{"formula": "AuIn2", "sg": "Fm-3m", "case": "Cr atom occupying an Au lattice site, 1 in every 8 substituted", "xc": "AM05", "density of states within about 0.4 eV of the Fermi level [states/eV per atom]": 0.372, "spin polarisation near the Fermi level [%]": -6.77, "net spin moment of the cell [μB]": 4.067, "largest spin moment on one atom [μB]": 3.749}
{"formula": "Ti2MoWCo6Pt6", "sg": "I-42m", "xc": "PBEsol", "density of states within about 0.4 eV of the Fermi level [states/eV per atom]": 0.979, "spin polarisation near the Fermi level [%]": -37.63, "largest spin moment on one atom [μB]": 1.402, "energy of mixing from TiMoCo3Pt3 and TiWCo3Pt3 in the P-4m2 structure [meV/atom]": -0.252}
{"formula": "Ta7V6", "sg": "R-3m", "xc": "r²SCAN", "density of states within about 0.4 eV of the Fermi level [states/eV per atom]": 0.966}
{"formula": "Rh2CuAl8", "sg": "C2/m", "case": "neutral Rh-site vacancy, 33-atom supercell", "xc": "vdW-DF2", "density of states within about 0.4 eV of the Fermi level [states/eV per atom]": 0.306}